formula	case	theory	remark	impurity segregation energy with respect to a substitutional lattice site in bulk CoSi2 (negative if bound) [eV]
P substituting for Co at the coincidence interface of Si-terminated CoSi2(111) with N-terminated wurtzite AlN(000-1)	substitutional on Co (1.4 Å from the interface plane, one solute per 1.10 nm²), 9:13 commensurate cells, misorientation 13.9°, AlN strains 0.7% and 0.7%	r²SCAN	not checked against measurements; an idealized interface, with no sites tried inside the AlN; the solute relaxes over 1 Å off that site	-0.05
Cl substituting for Si at the coincidence interface of Si-terminated CoSi2(111) with Ta-terminated WC-type TaN(0001)	substituting for Si 2.4 Å from the interface plane, one solute atom per 0.86 nm², matched at 7:12 surface cells, rotated by 10.9°, TaN strained by -2.2% and -2.2%	r²SCAN	not checked against measurements; an idealized interface, with no sites tried inside the TaN	-0.19